With r2SCAN, we obtain for an O vacancy near the nitrided SiO$_2$/4H-SiC interface (polar faces) (defect 5.4 Å deep in amorphous SiO$_2$ from interface no. 2, nitridated SiO$_2$ on the C face of (000$\bar{1}$) 4H-SiC, at a site bound to 2 Si) (remark: one site in one model; shallow levels aren't counted; a lower state of another sort isn't counted) a stable charge with the Fermi level at the VBM of 4H-SiC of 2 e and a stable charge with the Fermi level at the CBM of 4H-SiC of 0.00 e.